r2SCAN gives a (10$\bar{1}$4) slab of rhombohedral Ti$_2$FeCoSb$_2$ (No. 160) a surface energy of 1.77 J/m2. r2SCAN predicts that a (021) slab of orthorhombic MgNiIn$_4$ (No. 63) (NSP calculation) has a surface energy of 0.66 J/m2.